1. amorphous indium gallium zinc oxide with an atomic ratio of In:Ga:Zn = 1:4:1, Ga atom (bonded to 4 O; 2.80 Å from the defect) at an O vacancy (charge 0; the missing O was bonded to 1 In, 2 Ga and 1 Zn; nearest metals Ga at 1.5 Å, Zn at 1.8 Å, In at 2.3 Å, Ga at 2.8 Å and Zn at 3.1 Å): r2SCAN (remark: such values missed their lab check; a learned potential made the glass; the sign means little, as η is near 1) C_Q (e²qQ/h) of ⁷¹Ga 13.9 MHz, EFG asymmetry parameter η 0.96
2. amorphous Ga-Zn oxide (Ga:Zn = 2:1), Ga atom (bonded to 5 O at 1.84 to 2.10 Å), defect-free, quenched sample 8: r2SCAN with semicore states (remark: such values missed their lab check; a learned potential made the glass) C_Q (e²qQ/h) of ⁷¹Ga -20.0 MHz
3. amorphous Ga-Zn oxide (Ga:Zn = 5:1), Ga atom (bonded to 4 O; 2.40 Å from the defect) at interstitial H (charge -1; as a hydroxyl; nearest metals Ga at 2.3 Å, Ga at 2.4 Å, Ga at 2.6 Å, Ga at 2.7 Å and Zn at 3.1 Å): r2SCAN (remark: such values missed their lab check; a learned potential made the glass; metals trap two of the electrons) C_Q (e²qQ/h) of ⁷¹Ga -34.7 MHz, EFG asymmetry parameter η 0.77
4. amorphous indium-gallium oxide (1:5 In:Ga), Ga atom (bonded to 5 O at 1.88 to 2.02 Å), pristine, quenched model 4: r2SCAN with semicore states (remark: such values missed their lab check; a learned potential made the glass) C_Q (e²qQ/h) of ⁷¹Ga -7.8 MHz
5. amorphous indium gallium zinc oxide with an atomic ratio of In:Ga:Zn = 3:2:1, Ga atom (bonded to 4 O; 3.36 Å from the defect) at an O vacancy holding two H (charge +2; as one H on metal and a hydroxyl; the missing O was bonded to 2 In, 1 Ga and 1 Zn; nearest metals Zn at 1.8 Å, Ga at 1.9 Å, In at 2.8 Å, In at 2.8 Å and In at 3.2 Å): r2SCAN (remark: such values missed their lab check; a learned potential made the glass; the sign means little, as η is near 1) C_Q (e²qQ/h) of ⁷¹Ga -18.5 MHz, EFG asymmetry parameter η 0.97
6. amorphous In-Ga-Zn oxide (In:Ga:Zn = 2:3:1), Ga atom (bonded to 5 O; 2.96 Å from the defect) at interstitial H (charge +1; as a hydroxyl; nearest metals Ga at 2.3 Å, Zn at 2.5 Å, In at 2.6 Å, Ga at 3.0 Å and In at 3.2 Å): LAK on r2SCAN geometries (remark: such values missed their lab check; a learned potential made the glass) C_Q (e²qQ/h) of ⁷¹Ga 31.7 MHz
7. amorphous indium-gallium oxide (1:2 In:Ga), Ga atom (bonded to 4 O at 1.79 to 1.93 Å), pristine, quenched model 6: LAK on r2SCAN geometries (remark: such values missed their lab check; a learned potential made the glass) C_Q (e²qQ/h) of ⁷¹Ga 24.7 MHz
8. amorphous Ga$_{2}$O$_{3}$, Ga atom (bonded to 4 O at 1.80 to 1.85 Å), pristine, quenched model 5: r2SCAN with semicore states (remark: such values missed their lab check; a learned potential made the glass; the sign means little, as η is near 1) C_Q (e²qQ/h) of ⁷¹Ga -14.3 MHz
9. amorphous gallium-zinc oxide (1:1 Ga:Zn), Ga atom (bonded to 4 O; 3.23 Å from the defect) at an O vacancy holding one H (charge +1; as H on metal; the missing O was bonded to 2 Ga and 1 Zn; nearest metals Ga at 1.6 Å, Ga at 2.0 Å, Zn at 2.5 Å, Zn at 3.1 Å and Zn at 3.3 Å): r2SCAN (remark: such values missed their lab check; a learned potential made the glass) C_Q (e²qQ/h) of ⁷¹Ga 17.4 MHz, EFG asymmetry parameter η 0.46